Computed values

According to DFT-r2SCAN, a (110)-oriented tetragonal V2In surface [I4/mmm, #139] (6.7 Å film) has a surface energy σ of 2.0 J/m2.